formula & space group & case & functional & remark & result \\
\hline
the gas-phase addition MoO2Cl2 + H2O → MoO(OH)2Cl2 & - & - & PW6B95-D3(BJ)//ωB97X-D3(BJ) & not checked against measurements & reaction enthalpy at 298 K 3.7 kJ/mol \\
Ru (0001), bare & - & reaction [C2H2N3]H* + Hf(NMe2)4 → [C2H2N3]Hf(NMe2)3* + HNMe2 (Hf(NMe2)4 = tetrakis(dimethylamido)hafnium) at a full inhibitor layer of 1,2,4-triazole (bound by triazole → C2H3N3*; 3.8 per nm²), less one molecule per cell,, slab cell with a surface area of 1.57 nm² & optB88-vdW//r²SCAN+rVV10 & not checked against measurements & reaction energy (from the separated reactants to the adsorbed products) -1.48 eV \\
the gas-phase dissociative ionization e⁻ + CuFCl → CuF + Cl⁺ + 2 e⁻ & - & - & r²SCAN-D4//ωB97X-D3(BJ) & not checked against measurements; the double hybrid and the other functionals disagree; an electronic state is unsure & thermochemical threshold energy at 0 K 16.41 eV \\
4H-SiC & - & Pd_{Si}, at the h site of Si, total magnetic moment 0 μ_B for q = +2 and 1 μ_B for q = +1 & r²SCAN & this method missed its lab check & transition level above valence band (+2/+1) 0.14 eV; transition level below conduction band (+2/+1) 2.47 eV \\
H-capped Si(110) with H bonded 1:1 to the top-layer Si atoms & - & C atom (in C2H5O2; bonded to H, 2 O and C) of reacted acetic acid (turned into C2H5O2 (with H from the slab, on Si)), coverage 0.80 × 10¹⁴ cm⁻² & r²SCAN ΔSCF on r²SCAN+rVV10 geometries & not checked against measurements; other products may be lower & core-level C 1s binding-energy shift (relative to C bonded to 2 O and C in gaseous AcOH) -2.64 eV; initial-state part of the C 1s shift (relative to C bonded to 2 O and C in gaseous AcOH) -0.45 eV; final-state (screening) part of the C 1s shift (relative to C bonded to 2 O and C in gaseous AcOH) -2.19 eV \\
SiH(NMe2)3 adsorbed on hydroxylated α-Al2O3(0001), with 15.3 bridging OH per nm² & - & coverage 0.73 × 10¹⁴ cm⁻², molecular state & HSE06-D3//r²SCAN+rVV10 & not checked against measurements & adsorption energy (negative if bound) -0.99 eV \\
NH2⁺ + BF2 + 2e⁻ fragmentation channel of gas-phase BF2(NH2) under electron impact & - & - & PBE0-D3(BJ)//ωB97X-D3(BJ) & not checked against measurements & thermochemical threshold energy at 0 K 16.79 eV \\
amorphous 4:2:3 indium-gallium-zinc oxide & - & O atom (bonded to 2 Ga and 1 Zn; 2.91 Å from the defect) at interstitial H (charge -1; as a hydroxyl; nearest metals Zn at 2.5 Å, Zn at 2.5 Å, In at 2.6 Å, In at 2.9 Å and In at 3.0 Å) & r²SCAN & not checked against measurements; a learned potential made the glass; it may ionize in a larger cell; metals trap two of the electrons, and in HSE06 such forms are almost never as stable as charge +1; without the cell's charged background, about 0.2 eV higher per unit of positive charge; with the core hole its sign may differ & initial-state O 1s binding-energy shift (relative to its element's mean in the defect-free film) 0.51 eV; initial-state O 1s binding-energy shift (relative to the same atom without the defect) 0.07 eV \\
SiIOCH3 adsorbate on TaSi2(10-12), Si-terminated & - & - & r²SCAN+rVV10//rev-vdW-DF2 & the same calculation in rev-vdW-DF2 missed its lab check; a pose with a barely broken bond is lower; some starts fell apart, so it may be short-lived & formation energy (against CH4(g), H2O(g), SiH4(g), HI(g) and H2(g)) -1.28 eV \\
β-Si3N4(0001) with 6.0 NH2 and 6.0 NH per nm² & - & band of the C-H stretch of CH3 bonded to N (the highest in wavenumber of 3 such; one mode per cell) at the reacting site after the step N-H* + SiMe2(NMe2)2 → N-SiMe(NMe2)2* + CH4, 1.5 nm² cell & GGA-PBEsol & the product may have lower forms & mean length of the stretching bonds 1.101 Å \\
amorphous 3:2:1 indium-gallium-zinc oxide & - & O atom (bonded to 3 Ga at 1.85 to 1.87 Å), melt-quench model no. 1, without defects & r²SCAN & such values missed their lab check; a learned potential made the glass & quadrupole coupling C_Q of ¹⁷O 4.73 MHz; field-gradient asymmetry η 0.22 \\
gas-phase reaction Cu(acac) → Cu + acac & - & acac: acetylacetonato & PBE0-D3(BJ) & - & Cu-O distance to the leaving ligand in the reactant 1.877 Å; total Wiberg-Mayer bond order to the leaving ligand 0.59; Bader charge on the leaving ligand in the reactant -0.69 e; electronic dissociation energy to unrelaxed fragments 387 kJ/mol \\
amorphous InGaZnO4 of low density (5.53 g/cm³) & - & Zn atom (neighbours O at 1.94, 1.97, 2.04, 2.18 and 2.26 Å; nearest metal Zn at 2.81 Å; 4.53 Å from the defect) at an O vacancy (charge +1; the missing O was bonded to 1 In, 1 Ga and 1 Zn; nearest metals Ga at 1.9 Å, In at 2.1 Å, Zn at 2.7 Å, Zn at 2.8 Å and Zn at 3.4 Å) & HSE06 on r²SCAN geometries & a learned potential made the glass; it may ionize in a larger cell; this form is never the stable one in HSE06 & net s spin on the atom (in its PAW sphere) 0.006 electrons; net p spin on the atom (in its PAW sphere) 0.004 electrons; net d spin on the atom (in its PAW sphere) 0.001 electrons \\
isolated Au adatom on Ag(111) & - & no reaction with the surface & GGA-PBEsol & the same calculation in r2SCAN+rVV10 missed its lab check & binding energy against the free atom (positive if bound) 2.98 eV \\
ScF3(100) at its fivefold site & - & reaction Sc(acac)2* + F* → Sc vacancy + ScF(acac)2(g) at a top Sc atom (originally bonded to 5 F), A = 1.62 nm² per surface cell & RPBE//r²SCAN+rVV10 & not checked against measurements; a state may be metastable; crowded by its periodic images; the vacancy's form may be peculiar to r2SCAN+rVV10 & desorption energy of the etch product 2.39 eV \\
LuPt2Si & Pnma & r2SCAN structure, axes c < b < a & GGA-PBEsol & - & product ρλ of resistivity and mean free path (constant mean free path, along a) 34.6 ×10⁻¹⁶ Ω m²; product ρλ of resistivity and mean free path (constant mean free path, along b) 19.3 ×10⁻¹⁶ Ω m²; product ρλ of resistivity and mean free path (constant mean free path, along c) 18.6 ×10⁻¹⁶ Ω m²; product ρλ of resistivity and mean free path (constant mean free path, from the conductivity's mean over directions) 22.3 ×10⁻¹⁶ Ω m² \\
bare cubic TaN(100), distorted & - & F atom (bonded to Ta of the surface; F-surface Ta 1.88 Å) of reacted hexafluorobutadiene (split into C4F2 (on N and Ta) and 4 × F (on Ta)), coverage 0.65 per nm² & RPBE ΔSCF on r²SCAN+rVV10 geometries & its lab check passed, but had no case like this; the thin slab distorts; the surface is metastable, as it has a lower form; the slab is probably too thin, so it may be 0.4 eV off; other products may be lower & core-level F 1s binding energy (from the Fermi level, calibrated to one measured line) 684.60 eV \\
amorphous gallium zinc oxide with an atomic Ga:Zn ratio of 1:1 & - & O atom (neighbours Ga at 1.85 Å (which has 3 O), Ga at 1.90 Å (4 O), Zn at 1.96 Å (4 O); 3.06 Å from the defect) at an O vacancy (charge +1; the missing O was bonded to 1 Ga and 3 Zn; nearest metals Ga at 1.8 Å, Zn at 2.1 Å, Zn at 2.7 Å, Ga at 2.8 Å and Zn at 3.1 Å) & LAK on r²SCAN geometries & a learned potential made the glass; this form is never the stable one in HSE06 & net s spin on the atom (in its PAW sphere) 0.005 electrons; net p spin on the atom (in its PAW sphere) 0.059 electrons \\
the (201)[010] symmetric tilt grain boundary in rutile SnO2 & - & - & GGA-PBEsol & not checked against measurements; may depend on the cell's size & grain boundary energy 1.742 J/m² \\
gas-phase reaction CH2CHCHCHCCH → CHCCHCHCCH + H2 & - & - & CCSD(T)//PBE0-D3(BJ) & not checked against measurements & reaction enthalpy at 298 K 182.2 kJ/mol \\
monoclinic HfO2 (P21/c) alloyed with La and Nb at 6.25% and 6.25% of the metal sites, respectively & - & polar-phase (001) in-plane lattice, ε∥ = 0%, this phase in its lowest-energy epitaxial orientation, single quasirandom Hf28La2Nb2O64 supercell & r²SCAN & not checked against measurements & shortest edge of the pseudocubic cell 5.070 Å; middle edge of the pseudocubic cell 5.276 Å; longest edge of the pseudocubic cell 5.304 Å \\
gaseous SnH3(NHtBu) & - & name: (tert-butylamido)trihydridotin & binary-encounter-Bethe (BEB) theory on Hartree-Fock orbitals with an ωB97M-V threshold & not checked against measurements & electron-impact ionization rate coefficient (Maxwellian electrons, kT = 2 eV) 4.7e-16 m³/s; electron-impact ionization rate coefficient (Maxwellian electrons, kT = 3 eV) 3.6e-15 m³/s; electron-impact ionization rate coefficient (Maxwellian electrons, kT = 5 eV) 2.3e-14 m³/s; electron-impact ionization rate coefficient (Maxwellian electrons, kT = 10 eV) 1.2e-13 m³/s \\
Mo (110), bare & - & MoO2Br2 adsorbed on a full inhibitor layer of (dimethylamino)trimethylsilane (bound by SiMe3(NMe2) → SiC5H14N* + ½ H2; 2.0 per nm²), slab cell with a surface area of 1.54 nm² & transition-state theory on r²SCAN+rVV10 & not checked against measurements; the inhibitors move aside, over an unknown barrier; with estimated vibrations & Arrhenius activation energy of molecular desorption (400 °C) 4.83 eV; log10 of the prefactor of molecular desorption in s⁻¹ (400 °C) 18.2; log10 of the rate constant of molecular desorption in s⁻¹ (250 °C) -28.4; log10 of the rate constant of molecular desorption in s⁻¹ (400 °C) -18.0; log10 of the rate constant of molecular desorption in s⁻¹ (550 °C) -11.4 \\
single gas-phase pair of neutral Au atoms & - & lowest state found, φ defined by V(r) = (Z_1Z_2e²/4πε_0r)φ(r) & scalar-relativistic r²SCAN & not checked against measurements & screening function (0.45 Å apart) 0.0408; screening function (0.5 Å apart) 0.0315; screening function (0.6 Å apart) 0.0196; screening function (0.7 Å apart) 0.0128; screening function (0.8 Å apart) 0.00854; screening function (0.9 Å apart) 0.00580 \\